Calculated properties

LDA run on GeSi2N4 [I-42d], neutral Si vacancy, 28-atom cell finished: net spin magnetic moment per cell = 4 μ_B, maximum spin magnetic moment on a single atom = 0.712 μ_B